1. trigonal V3FeAl2C2 (P3m1): RPA@PBEsol (remark: doubtful: it includes the strain energy of another functional's geometry) formation energy from the elements -0.40 eV/atom